Q: What does DFT (LDA) give for InGa$_2$Sn$_3$ [I-4m2] (remark: doubtful: the cell and its end members may not have kept one structure)?
A: The mixing enthalpy with respect to I-4m2 GaSn and I-4m2 InSn is 13.83 meV per atom.